Simulation summary

Task: estimate the GLLB-SC result for TCNE (C6N4) (P2_1/c) ((010) in-plane biaxial strain of +1.6%) (remark: doubtful).
Answer: hole mass (harmonic mean over directions) 2.700 m_e

Q: What does rVV10 give for C32H26P2O4 (P-1) (remark: doubtful)?
A: The hole mass (harmonic mean over directions) is 8.049 m_e.

Task: estimate the MGGAC result for In1 S2 Sc1 (P6_3/mmc) ((10-10) in-plane biaxial strain of +0.5%).
Answer: hole mass (harmonic mean over directions) 0.335 m_e

Task: estimate the PBEsol+D3(BJ) result for tetragonal bismuthyl bromide (P4/nmm) ((001) in-plane biaxial strain of -1.5%).
Answer: hole mass (harmonic mean over directions) 1.058 m_e

Q: What does r2SCAN give for Cs2ZnSi (Cmcm) (-1% biaxial strain in the (001) plane)?
A: The hole mass (harmonic mean over directions) is 0.586 m_e, the energy relative to the unstrained cell is 0.647 meV/atom and the mean in-plane stress, positive in tension is -0.278 GPa.

Task: estimate the HSE06 result for Ag1 B1 C4 N3 P1 (R3m) (uniaxial strain ∥ [11-20]: -2.4%) (remark: doubtful).
Answer: hole mass (harmonic mean over directions) 2.471 m_e

Q: What does mBJ give for Be2 Cd3 S1 Se4 (I-4m2)?
A: The hole mass (harmonic mean over directions) is 0.509 m_e.

Q: What does r2SCAN give for an isolated sheet of Bi1 Sb3 Se1 Te5 (uniaxially strained in-plane by +1%, normal to a shortest lattice vector) (remark: doubtful)?
A: The hole mass (harmonic mean over directions) is 0.521 m_e.

Task: estimate the r2SCAN result for Cd1 K2 O4 Ti1 (I-4) (sheared by +2.25% between the [001] and [110] axes) (remark: doubtful).
Answer: hole mass (harmonic mean over directions) 5.644 m_e

Task: estimate the PBEsol result for Ac1 Bi2 K1 Li2 (P-3m1).
Answer: hole mass (harmonic mean over directions) 0.181 m_e

Task: estimate the r2SCAN result for V2CoIrSi2 (P-4m2) (on the lattice of Nb2CoIrSi2).
Answer: hole mass (harmonic mean over directions) 0.657 m_e

Task: estimate the PBEsol result for Cd5 Hg1 S3 Se3 (P3m1) (remark: doubtful: the gap is so narrow that the bands may be inverted).
Answer: hole mass (harmonic mean over directions) 0.134 m_e

Q: What does r2SCAN give for Ca1 Mg1 Se4 Zn2 (P1)?
A: The hole mass (harmonic mean over directions) is 0.492 m_e and the energy relative to the Amm2 order is -7.983 meV/atom.

Task: estimate the PBEsol result for Hg1 In4 P4 Se1 (R3m) (remark: doubtful: the gap is so narrow that the bands may be inverted).
Answer: hole mass (harmonic mean over directions) 0.074 m_e

Task: estimate the r2SCAN result for 3R-Lu2CCl2 (uniaxial ε_[1-100] = +2%, ε⊥ = 0).
Answer: hole mass (harmonic mean over directions) 1.009 m_e

Q: What does PBEsol give for Rb2KAu3Bi2 (R-3m)?
A: The hole mass (harmonic mean over directions) is 0.406 m_e.

Task: estimate the LDA result for Ga2 Mg1 N4 Sn1 (Pmm2) (remark: doubtful).
Answer: hole mass (harmonic mean over directions) 1.202 m_e

Q: What does mTASK give for LuF3 (Pmmn) (on the lattice of LaF3)?
A: The hole mass (harmonic mean over directions) is 2.817 m_e.

Q: What does HSE06 give for Cs3NbO8 (I-42m) (on the lattice of Rb3NbO8) (remark: doubtful)?
A: The hole mass (harmonic mean over directions) is 3.267 m_e.

Task: estimate the mBJ result for Hg2 Pb3 S5 (C2/m).
Answer: hole mass (harmonic mean over directions) 0.579 m_e

Task: estimate the LMBJ result for Al6 Si5 (R-3c) (keeping the Al6Ge5 lattice).
Answer: hole mass (harmonic mean over directions) 0.389 m_e

Task: estimate the r2SCAN result for ScInN2 (R-3m).
Answer: hole mass (harmonic mean over directions) 0.422 m_e

Task: estimate the TASK result for 1T-PtS2 (P-3m1) (remark: doubtful).
Answer: hole mass (harmonic mean over directions) 0.553 m_e

Q: What does PBEsol give for H1 In1 O1 Se1 (P2_1/m) (remark: doubtful)?
A: The hole mass (harmonic mean over directions) is 0.357 m_e.